[PBE] CuSnZn2O4 (C2/m), +0.75% isotropic strain within the (001) plane: DOS within ~0.2 eV of EF = 0.209 states/eV per atom, strain energy Es = 0.475 meV atom⁻¹, average of the two in-plane principal stresses (tension taken as positive) = 0.960 GPa